According to HSE06, Mg14CoAlO16 (space group P4/mmm) has a calculated electronic band gap of 1.9 eV.
According to HSE06, Al4SnS7 (space group Pc) has a calculated electronic band gap of 3.7 eV.
According to r²SCAN+rVV10, Cl$_{6}$H$_{8}$N$_{2}$Pu (space group Fm$\bar{3}$m) has a calculated electronic band gap of 0.8 eV.
At the r²SCAN+rVV10 level, Na$_{3}$Pm$_{2}$Se$_{6}$Y (space group C2/m) (remark: 4f levels left out) shows a calculated electronic band gap of 2.1 eV.
At the r²SCAN level, ordered Zr$_{0.5}$Ti$_{0.5}$Pd (space group P2$_{1}$/m) shows a calculated electronic band gap of 0.0 eV.
According to r²SCAN, Al$_{2}$Fe$_{2}$HfIr$_{2}$Zr (space group P$\bar{4}$m2) has a calculated electronic band gap of 0.5 eV.
At the HSE06 level, Br$_{3}$Cl (space group P$\bar{1}$) shows a calculated electronic band gap of 2.9 eV.
According to HSE06, Sr4CaH10 (space group R-3m) has a calculated electronic band gap of 1.6 eV.
At the HSE06 level, Ba$_{6}$F$_{34}$Mg$_{11}$ (space group P$\bar{1}$) shows a calculated electronic band gap of 9.0 eV.
At the r²SCAN level, CsF$_{6}$HgIn (space group Imma) shows a calculated electronic band gap of 2.7 eV.
At the HSE06 level, BiBr$_{2}$LaO$_{2}$ (space group P4mm) shows a calculated electronic band gap of 3.0 eV.
At the HSE06 level, NaNpCl4 (space group Imma) shows a calculated electronic band gap of 3.7 eV.